Computed values

- α-Al₂O₃ (R3̄c), defect pair of Cl on the O site and a vacant Al site (Cl_O–Vac_Al), charge +1, spin 1/2, about C1 symmetry, nucleus: Al with 6 O at 1.80 to 1.98 Å, 1.92 Å from the atom with the most spin: DD-PBE0 on HSE06 geometries (remark: the ground state is unsure; the isotropic part lacks core polarization) isotropic ²⁷Al hyperfine coupling a -15.3 MHz, axial ²⁷Al hyperfine coupling b (A∥ = a + 2b) 0.87 MHz